Computed values

beta-W-type Nb3In, Cu_Nb defect, 1 in 24 | r2SCAN meta-GGA | substitution energy: 0.3 eV
Hf3GaC (Cmcm), neutral Hf-on-Ga antisite, 30-atom cell | HSE12s | density of states within about 0.4 eV of the Fermi level: 0.431 states/eV per atom
trimanganese silicide (Mn3Si) (Fm-3m), (110) facet, 7.9 Å film | MACE-MPA-0 (machine-learned potential) | surface energy: 2.1 J/m²
AgCu9 (C2/m), (100) facet, 4.0 Å film | r2SCAN meta-GGA | calculated band gap: 0.0 eV